Q: What does r2SCAN meta-GGA give for SrAgIn2 (Cmcm)?
A: The ε1 at 633 nm is -2.8 and the imaginary part of the dielectric function at 633 nm is 21.

Task: estimate the r2SCAN meta-GGA result for Nb10Ge6N (P-31m).
Answer: ε1 at 633 nm -1.8 and imaginary part of the dielectric function at 633 nm 25

Q: What does r2SCAN meta-GGA give for YRh4In6 (I-42m)?
A: The ε1 at 633 nm is -4.8 and the imaginary part of the dielectric function at 633 nm is 17.

Task: estimate the r2SCAN meta-GGA result for NbCoNi4 (F-43m).
Answer: ε1 at 633 nm -7.8 and imaginary part of the dielectric function at 633 nm 27

Task: estimate the r2SCAN meta-GGA result for Hf2PtZn (P4/mmm).
Answer: ε1 at 633 nm -3.5 and imaginary part of the dielectric function at 633 nm 22

Task: estimate the r2SCAN+rVV10 result for Y6AgTe5 (C2/m).
Answer: ε1 at 633 nm -0.15 and imaginary part of the dielectric function at 633 nm 7.0

Q: What does r2SCAN meta-GGA give for Mg2Pd3Au4 (C2/m)?
A: The ε1 at 633 nm is -7.2 and the imaginary part of the dielectric function at 633 nm is 14.

Q: What does r2SCAN meta-GGA give for YPt2GaAl (I-4m2)?
A: The ε1 at 633 nm is -12 and the imaginary part of the dielectric function at 633 nm is 10.